Pr2Co6Al19 (C2/m) was studied in r2SCAN, where its formation enthalpy equals -0.45 eV per atom. monoclinic Zn2Sr2Sb3 (C2/m, No. 12) was studied in r²SCAN+rVV10, where its formation enthalpy equals -0.77 eV per atom. Within r²SCAN+rVV10, triclinic C8H15ClN2O (P-1, No. 2) is found to have a formation enthalpy of -0.23 eV per atom. Within r2SCAN, tetragonal PdAg2F6 (P42/mnm, No. 136) is found to have a formation enthalpy of -1.44 eV per atom. Within r²SCAN+rVV10, C15H13AgN8O3 (P-1) is found to have a formation enthalpy of 0.02 eV per atom. Within r2SCAN, triclinic Zn2HgCs2H6 (P-1, No. 2) is found to have a formation enthalpy of -0.19 eV per atom. Within r²SCAN+U, CaCe3V4O16 (P-4m2) is found to have a formation enthalpy of -3.12 eV per atom. Within r2SCAN, monoclinic VTi5C3 (C2/m, No. 12) is found to have a formation enthalpy of -0.70 eV per atom. Within r²SCAN+rVV10, monoclinic SnIn2Tl2I6 (C2/m, No. 12) is found to have a formation enthalpy of -0.55 eV per atom. Within r2SCAN, trigonal Sn2In7 (P-31m, No. 162) is found to have a formation enthalpy of 0.05 eV per atom. Within r2SCAN, cubic Pb2Ca6NH (Fm-3m, No. 225) is found to have a formation enthalpy of -0.89 eV per atom. Within r2SCAN, monoclinic VZnTeO6 (C2/c, No. 15) is found to have a formation enthalpy of -1.68 eV per atom. TbRhSn (P-62m) was studied in r2SCAN, where its formation enthalpy equals -0.97 eV per atom. MnPt6Zn (P4/mmm) was studied in r2SCAN, where its formation enthalpy equals -0.45 eV per atom. cubic AlBaGe (P213, No. 198) was studied in r2SCAN, where its formation enthalpy equals -0.49 eV per atom. tetragonal IrNiCaP2 (I-4m2, No. 119) was studied in r2SCAN, where its formation enthalpy equals -0.85 eV per atom.